Computed values

| formula | functional | remark | result |
|---|---|---|---|
| dissociation of Mo(NH2)(HF)F* into Mo(NH2)F* and HF* on Mo/N-terminated β-Mo2N(001) | rev-vdW-DF2 | - | Mo-F distance in the transition state (breaking bond) 3.29 Å; magnitude of the transition state's imaginary frequency (rigid slab) 38 cm-1; net Bader charge on the adsorbate in the transition state -0.60 e; zero-point correction to the forward barrier -0.01 eV |
| elementary step *MoOF4 + *AlH3 → *AlH3F + *MoOF3 on the Mo(110) surface | rev-vdW-DF2 | a reactant or product has no intact minimum; further bonds break past the saddle | Mo-F distance in the transition state (breaking bond) 2.19 Å; F-Al distance in the transition state (forming bond) 2.16 Å; magnitude of the transition state's imaginary frequency (rigid slab) 155 cm-1; net Bader charge on the adsorbate in the transition state -2.16 e; zero-point correction to the forward barrier -0.03 eV |
| F loss from MoF3* to give MoF2* and F* on the Si-terminated (10-11) facet of hexagonal-phase MoSi2 | rev-vdW-DF2 | the saddle has no imaginary mode on a rigid slab; the barrier may be too low, as DFT didn't follow the whole path; the barrier may be far too high, as the path may not begin at the reactant's lowest pose; the path may not begin at the reactant's pose | Mo-F distance in the transition state (breaking bond) 2.58 Å; net Bader charge on the adsorbate in the transition state -0.83 e; zero-point correction to the forward barrier -0.01 eV |